Compound; Space group; System; Theory; Result
SrRuPF; P4/nmm, No. 129; (1 0 0) facet, 4.0 Å thick; DFT (r2SCAN); ionization potential 4.00 eV
VMo4Ge3; I4/mcm, No. 140; (1 0 1) facet, 6.5 Å thick; hybrid DFT (HSE06); E_vac − EF 4.33 eV